r²SCAN-D4/SMD//B3LYP-D4 gives the aqueous etch step in which water breaks the Si-H bond of SiGe (modeled as the cluster Si(GeH3)F2-H) (associative mechanism, in pure water, 3 extra water molecules treated explicitly) (remark: this method missed its lab check; the change with temperature is unreliable) a log10 of the Eyring rate per bond in s⁻¹ (80 °C, in pure water) of 5.5 and a log10 of the Eyring rate per bond in s⁻¹ (160 °C, in pure water) of 5.4.
ωB97X-D3(BJ) predicts that gaseous SiMe3(dmae) (name: (2-dimethylaminoethoxy)trimethylsilane) has a Hirshfeld charge on the Si atom of 0.43 e, a Hirshfeld charge on each methyl ligand of -0.10 e and a Hirshfeld charge on the 2-dimethylaminoethoxo ligand of -0.13 e.
RPBE on rescaled r²SCAN geometries gives a free-standing 0.77 nm thick (100) film of NiSi (space group Pnma) (12 atomic layers, both faces Si-terminated and cut 0.87 Å above the next Ni layer, with 5.4 O atoms/nm² adsorbed in an ordered layer on the top face, 300 K, current along [001]) (remark: not checked against measurements) a ballistic conductance per width of 3.26 G₀/nm, a ballistic conductance per cross-sectional area of 0.324 ×10¹⁵ S/m², a ratio to the bulk's ballistic conductance per area of 0.661, a ratio to the bulk's conductivity (at the same constant relaxation time) of 0.312 and a ratio to the clean film's ballistic conductance (along the same crystal direction) of 0.843.
RPBE predicts that Ta at the Σ11 (113)[1-10] symmetric tilt grain boundary in fcc Rh (one solute atom per 0.84 nm²) (remark: the same calculation in r2SCAN missed its lab check) has a segregation energy from a substitutional site in bulk Rh (negative if bound) (most stable site) of -0.02 eV.
r²SCAN-D4/SMD//B3LYP-D4 predicts that the aqueous wet-etch step in which water, with help from NH3, breaks the Si-O bond of the low-k OSG model Si(CH3)3-OSiH3 (direct mechanism with no adduct intermediate, 3 additional explicit waters, etchant concentration 1 mol/L) (remark: this method missed its lab check) has a Gibbs energy of the reactant complex relative to the separated reactants (25 °C) of 26.3 kJ/mol, a Gibbs energy of the transition state relative to the separated reactants (Si-O forms, Si-O breaks and H transfer, 25 °C) of 88.1 kJ/mol and a Gibbs energy of the product complex relative to the separated reactants (25 °C) of 21.5 kJ/mol.
HSE06 on r²SCAN geometries gives an O atom (bonded to 3 In and 1 Zn at 2.10 to 2.34 Å) in In-Ga-Zn oxide (amorphous, 4:2:3 metal atomic ratio) (pristine structure from quench run 2) (remark: such values missed their lab check; a learned potential made the glass) a quadrupole coupling C_Q of ¹⁷O of 4.76 MHz.
r²SCAN predicts that an In atom (bonded to 5 O; 3.60 Å from the defect) at an O vacancy (charge 0; the missing O was bonded to 1 In, 1 Ga and 1 Zn; nearest metals Ga at 1.4 Å, In at 1.8 Å, Zn at 2.0 Å, In at 3.6 Å and In at 3.8 Å) in In-Ga-Zn oxide (amorphous, 2:1:1 metal atomic ratio) (remark: such values missed their lab check, which had only other elements; a learned potential made the glass) has a quadrupole coupling C_Q of ¹¹⁵In of 286 MHz and a field-gradient asymmetry η of 0.64.
r²SCAN+rVV10 gives the reaction N-SiH2I* + H → N-SiH2* + HI (ligand's removal by a hydrogen atom; following N-H* + SiH2I2 → N-SiH2I* + HI; the grafted Si is bonded to one NH of the surface) on β-Si3N4(0001) terminated with 6.0 NH2 and 6.0 NH groups per nm² (simulation cell of area 1.50 nm²) a zero-point correction to the reaction energy (from the separated reactants to the separated products) of 0.07 eV.
HSE06 ΔSCF on r²SCAN+rVV10 geometries predicts that a Cl atom (bonded to Ta; accepting an H bond from O; one of 3 alike) of intact adsorbed TaCl5 on amorphous HfO2 surface at a coverage of 6.7 OH per nm² (adsorbed at a surface density of 0.84 × 10¹⁴ per cm²) (remark: its lab check passed, but had no case like this; one small patch, and a learned potential made the glass; a bond of the surface opens) has a core-level Cl 2p3/2 binding energy (from the vacuum level of the adsorbate-free surface, calibrated to one measured line) of 203.04 eV.
ωB97M-V//ωB97X-D3(BJ) predicts that gaseous CrCl3 (name: chromium trichloride) (remark: not checked against measurements; unsure, as CCSD(T) disagrees; spin-contaminated) has a vertical ionization energy of 10.69 eV.
B2GP-PLYP-D3(BJ)//ωB97X-D3(BJ) gives the gas-phase dissociative electron attachment e⁻ + AlCl(NHMe) → AlCl⁻ + NHMe (remark: not checked against measurements) a thermochemical threshold energy at 0 K of 2.12 eV.
r²SCAN+rVV10 predicts that SiMe3(OEt) adsorbed on Si(100)-(2×1), with one H on each dimer atom (molecular adsorption, coverage 0.85 nm⁻²) has a net Bader charge on the adsorbate of -0.02 e and a vacuum level shift on adsorption of -0.15 eV.
transition-state theory on r²SCAN+rVV10 gives the reaction N-H* + GeH4 → N-GeH3* + H2 on amorphous Si2N2O with 1.7 NH2, 3.4 OH and 3.4 NH per nm² (1.18 nm² cell, gas at 10 Pa) (remark: this method missed its lab check on sticking probabilities; its edge-sharing tetrahedra may be unusually reactive; one patch of a glass that a learned potential made; the slab has a lower form; with estimated vibrations) a log10 of the prefactor of the reaction from the adsorbed state in s⁻¹ (250 °C) of 10.8 and a log10 of the rate constant of the reaction from the adsorbed state in s⁻¹ (250 °C) of -6.4.
LAK on r²SCAN geometries predicts that an O vacancy (charge +1; the missing O was bonded to 1 In, 1 Ga and 2 Zn; nearest metals Ga at 1.9 Å, Zn at 2.3 Å, In at 2.4 Å, Zn at 2.4 Å and In at 3.6 Å) in non-crystalline InGaZnO4 (remark: not checked against measurements; a learned potential made the glass; it may ionize in a larger cell; this form is never the stable one in HSE06) has a standard deviation of the whole ESR pattern from In, Ga and H hyperfine splittings of 102.1 mT, a standard deviation of the whole ESR pattern from In, Ga and H hyperfine splittings (without the nucleus that adds most) of 16.6 mT and a participation ratio of the spin (as a share of a cell of about 170 atoms) of 0.032.
rev-vdW-DF2 with HSE06 band edges predicts that O(Te) in Te-I (Δμ_i = 0 for all elements, relative to the elemental phases) (remark: an unsure finite-size correction; not checked against measurements) has a formation energy with Fermi level in mid gap of -0.24 eV and a most stable charge with Fermi level in mid gap of 0.00 e.
HSE06 predicts that an O vacancy with 2 N in place of 2 O beside it near the interface of amorphous Al2O3 on bixbyite In2O3(001) (at a depth of 0.1 Å in amorphous Al2O3 from interface 1) (remark: one site in one model) has a net spin moment (charge state 0) of 0.00 μB.
r²SCAN+rVV10 gives one H atom on free-standing pristine graphene (at the transition state for passing through) (remark: the spin state depends on the k-mesh) a net spin moment of 0.00 μB.
ωB97M-V//ωB97X-D3(BJ) predicts that gaseous CF3I (name: trifluoroiodomethane) (remark: not checked against measurements) has an adiabatic electron affinity of 1.19 eV and an anion vertical detachment energy of 2.84 eV.
r²SCAN predicts that an O atom (neighbours Ga at 1.82 Å (which has 4 O), Ga at 1.84 Å (3 O), Zn at 2.03 Å (4 O); 2.61 Å from the defect) at an O vacancy (charge +1; the missing O was bonded to 2 Ga and 1 Zn; nearest metals Zn at 1.5 Å, Ga at 1.8 Å, Ga at 3.0 Å, Ga at 3.1 Å and Ga at 3.3 Å) in a-GaZnO (Ga:Zn = 1:1) (remark: a learned potential made the glass; this form is never the stable one in HSE06) has a net s spin on the atom (in its PAW sphere) of 0.006 electrons and a net p spin on the atom (in its PAW sphere) of 0.069 electrons.
HSE06 gives O(N)-C(N) in wurtzite AlN (space group P63mc, #186) (ground-state configuration in each charge state) (remark: it may have changed its form; not checked against measurements) a change in formation energy at -2% biaxial strain in the (001) plane (charge +1, Fermi level at the valence band top) of -21 meV.
scalar-relativistic ωB97M-V gives the isolated neutral Ni–Tc diatomic system (lowest electronic state found, relative to the separated-atom limit) (remark: not checked against measurements) an interaction energy (1.3 Å apart) of 23.51 eV, an interaction energy (1.4 Å apart) of 13.92 eV, an interaction energy (1.5 Å apart) of 7.973 eV, an interaction energy (1.6 Å apart) of 4.334 eV, an interaction energy (1.8 Å apart) of 0.234 eV and an interaction energy (2 Å apart) of -1.083 eV.
PBEsol gives perovskite KNbO3 ((001) film at -3% biaxial strain, space group P4mm, pseudocubic axes a ≤ b) (remark: not checked against measurements) a lattice constant a of 3.885 Å, a lattice constant b of 3.885 Å, a lattice constant c of 4.198 Å, a volume per formula unit of 63.35 Å³ and a mean bond angle at the anions that join octahedra of 170.2 degrees.
rev-vdW-DF2 gives WOCl2(ads) → WCl2(ads) + O(ads) on Si-terminated tetragonal WSi2(112) a W-O distance in the transition state (breaking bond) of 2.31 Å, a magnitude of the transition state's imaginary frequency (rigid slab) of 168 cm-1, a net Bader charge on the adsorbate in the transition state of -2.16 e and a zero-point correction to the forward barrier of -0.02 eV.
transition-state theory on r²SCAN+rVV10 gives one HCl molecule in porous organosilica glass (SiCOH) with Me/Si = 2/3 (simulation cell: Si27C18O45H54) (diffusion bottleneck in a single cell, its center 3.03 Å from the closest atom of the guest-free glass, closest contact d(H···H) = 2.36 Å) (remark: not checked against measurements; the glass is a bond-switching model; the gas only turns or shifts at the saddle; the top is approximate, as no saddle converged; uncertain by an order of magnitude or more; a real film may be far more permeable) a log10 of the permeability in mol/(m s Pa) (that cell's, dilute gas, 200 °C) of -11.3 and a log10 of the permeability in mol/(m s Pa) (that cell's, dilute gas, 400 °C) of -11.7.